Computed values

Compound	Case	Functional	Remark	Intrinsic coercive field for forward switching, from the steepest slope of the energy path [MV/cm]	Intrinsic coercive field from max. dE/dP along the path, backward switching [MV/cm]
wurtzite-type GaN with scandium substituted on 25% of the cation sites	ε = +3% (biaxial), (0001) film, Ga36Sc12N48 SQS supercell, collective wurtzite-to-wurtzite inversion via the layered-hexagonal geometry	LDA	the same calculation in r2SCAN+rVV10 missed its lab check; real films switch at far lower fields	20.0	19.9